First-principles data

At the hybrid DFT (HSE06) level, a pair made of a La dopant on a Zr site and an Y dopant on a Zr site in hafnium zirconate (No. 7) (polar orthorhombic phase, Hf and Zr in alternate (001) planes, charge -1, spin 1/2, about C1 symmetry, nucleus: Zr with 7 O at 2.05 to 2.21 Å, 3.11 Å from the atom with the most spin) (remark: this charge is never the stable one; the isotropic part is numerically unsure by about 3 MHz; the isotropic part lacks core polarization) shows an isotropic hyperfine parameter a for zirconium-91 of 4.48 MHz.

According to hybrid DFT (HSE06), a pair made of a Si dopant on a Zr site and an O vacancy defect in monoclinic zirconium(IV) oxide (charge +1, spin 1/2, on the O site with 3 Zr at a mean 2.09 Å, about C1 symmetry, nucleus: Zr with 6 O at 2.04 to 2.35 Å, 3.82 Å from the atom with the most spin) (remark: hardly checked against measurements for such a metal; this charge is never the stable one; much of the isotropic part may be the PAW potential's error; the isotropic part is numerically unsure by about 3 MHz; the orbital term is left out, and may be large; the isotropic part lacks core polarization) has an isotropic hyperfine parameter a for zirconium-91 of -124 MHz.

At the DD-PBE0 on HSE06 geometries level, N on O's site next to N on O's site in ZrSiO4 (I41/amd) (charge +1, spin 1/2, about C1 symmetry, nucleus: Zr with 6 O at 2.06 to 2.42 Å and 2 N at 2.16 to 2.25 Å, 2.16 Å from the atom with the most spin) (remark: a lower, rearranged state exists; the isotropic part is numerically unsure by about 3 MHz; the isotropic part lacks core polarization) shows an isotropic hyperfine parameter a for zirconium-91 of 8.68 MHz.

According to hybrid DFT (HSE06), a pair made of a Zr dopant on a Hf site and Cu at an interstitial site in monoclinic hafnium(IV) oxide (charge 0, spin 1/2, about C1 symmetry, nucleus: Zr with 7 O at 2.10 to 2.32 Å and 1 Cu at 2.55 Å, part of the defect and with the most spin) (remark: hardly checked against measurements for such a metal; this charge is never the stable one; much of the isotropic part may be the PAW potential's error; the isotropic part is numerically unsure by about 3 MHz; the orbital term is left out, and may be large; the isotropic part lacks core polarization) has an isotropic hyperfine parameter a for zirconium-91 of 9.13 MHz.